We ran LDA on Sn3S4Se2 (space group Cm) (remark: doubtful: it includes the strain energy of another functional's geometry) and found that its energy relative to the C2/m ordering with 39% unlike pairs is 0.081 meV atom⁻¹.